Computed values

crystal; case; theory; remark; result
Pt3Si(10-1)/CsH(110) interface; -; r2SCAN+rVV10; this method failed a lab check: work of separation; ideal work of separation 1.44 J/m^2
O in Ni at 700 K; -; r2SCAN; -; "intergranular segregation free energy -1.430 eV; E_seg at the most stable site -1.776 eV; volume increase per atom of solute in solid solution 12.342 Å3"
CaTiO3(001)/CuInS2(110) interface; -; r2SCAN+rVV10; -; "ideal work of separation 1.10 J/m^2; shortest nearest-neighbor distance across the interface 2.19 angstrom; dipole-induced potential shift at the interface -1.09 eV"
interstitial Cl at the Ti3SiC2(0001)/4H-SiC(0001) interface; areal density 3.05 × 10¹⁴ cm⁻²; r2SCAN; "a lone dopant may differ; an idealized interface; this method failed its lab check on Si and Ge"; "segregation energy referenced to the 4H-SiC interior (negative favours the interface) -5.81 eV; segregation energy E_seg from the Ti3SiC2 interior 1.22 eV; impurity energy difference between bulk Ti3SiC2 and bulk 4H-SiC, E(Ti3SiC2) − E(4H-SiC) -7.03 eV; ΔSBH for electrons (doped − undoped) -0.30 eV"